According to DFT-r2SCAN, Ta2Nb2MoP5 in P-6m2 (P-6m2 order with 7% unlike pairs) has a computed band gap of 0.00 eV.